Calculated properties

Crystal & Theory & Remark & dTS(Si-I), breaking bond [Å] & Q_ads^TS (Bader, net) [e] & E_ZPE(TS) − E_ZPE(IS) [eV] \\
\hline
reaction cyclo[C(CH3)(SiI2)CHCHCHCH]* → cyclo[C(CH3)(SiI)CHCHCHCH]* + I* on Si-terminated ZrSi2(021) (axes c < a < b) & rev-vdW-DF2 & the saddle has no imaginary mode on a rigid slab; the barrier may be too low, as DFT didn't follow the whole path & 3.24 & -1.64 & -0.03 \\